First-principles data

SCAN predicts that ordered Sc$_2$Al$_{0.5}$Ga$_{0.5}$YN$_4$ [Fmmm] (remark: doubtful: it includes the strain energy of another functional's geometry) has an energy of mixing from Sc2YGaN4 and Sc2YAlN4 in the Pmmm structure of -2.179 meV/atom.